r²SCAN run on Ti6Mn5Ga in Immm finished: theoretical density = 6.00 g/cm3